Computed values

MnSnSe4 in #10, spins up-up-down-down
functional: HISS
net magnetization: 0.00 μB per atom